formula, symmetry, system, method, remark, result, observed
rhombohedral ordered WS1.5Se0.5, "R3m, rhombohedral", "neutral vacancy on the W sublattice (V_W) (next to 3 S and 3 Se), 24-atom cell", revTPSS, "doubtful: the moment doesn't fit the electron count, so bands are partly filled on this k-mesh", net magnetic moment of the simulation cell (spin only) 1.417 Bohr magnetons; highest spin moment of any atom 0.191 Bohr magnetons, -
rhombohedral ordered Ge0.25Si0.75, "R3m, rhombohedral", -, PET-OMAD-S (machine-learned potential), -, volume 21 Å³ per atom, -
scheelite-type KO4I, -, "S atom occupying an I lattice site (S_I), 1 in 4", HSE06@PBE, -, calculated largest Eg near the Fermi energy 2.470 eV; calculated gap between the highest occupied and lowest unoccupied levels 1.301 eV; net magnetic moment of the simulation cell (spin only) 1 Bohr magnetons; highest spin moment of any atom 0.154 Bohr magnetons, -
orthorhombic AlGaPAs, "Pmc2_1, orthorhombic", "(010) slab, 13.6 Å film", HSE06@PBE, -, calculated Eg (direct) 1.937 eV, -
hexagonal close-packed Zn, -, "Cd at a substitutional site (Cd_Zn), 2.78% Cd", DFT-PBE, -, a-axis length 2.639 Å; unit-cell edge length c 5.110 Å; mean distance between the dopant and its 12 nearest neighbours 2.868 Å; atomic volume change ΔΩ/Ω0 2.895 %, -
polar corundum GaFeO3, -, -, SCAN, not the ground state; doubtful: it includes the strain energy of another functional's geometry, heat of formation -1.8 eV/atom, -
Cu3Sb (copper antimonide), -, "thin (100)-oriented layer, about 9 Å thick", optB88-vdW, -, calculated energy gap 0.0 eV, -
6R-TaS2, -, "nanosheet, 1 layer", MACE-MPA-0 (machine-learned potential), doubtful: it includes the strain energy of another functional's geometry, heat of formation -1.0 eV/atom, -
L-SbOF, Pnma, "neutral Sb vacancy, 24-atom cell", PBE+D3(BJ), -, net magnetic moment of the simulation cell (spin only) 1 Bohr magnetons; highest spin moment of any atom 0.126 Bohr magnetons, -
monoclinic OsFeSb3As, "Pm, monoclinic", "P atom occupying a Sb lattice site (P_Sb) (next to 2 Fe, 1 Os and 3 Sb), 8.33% P", DFT-PBEsol, -, a-axis length 5.683 Å; unit cell dimension b 3.107 Å; unit-cell edge length c 6.377 Å; mean distance between the dopant and its 6 nearest neighbours 2.636 Å; atomic volume change ΔΩ/Ω0 -2.204 %, -
rhombohedral Hf3S5Se, "R3, rhombohedral", "nanosheet, 2 layers", DFT (r2SCAN), -, valence band maximum below the vacuum level 6.5 eV, -
GaP (gallium phosphide), -, "(110) slab, 9.7 Å film", HSE06@PBE, -, calculated energy gap 1.7 eV, "bulk GaP (sphalerite, F-43m): band gap 2.24 eV (298 K)"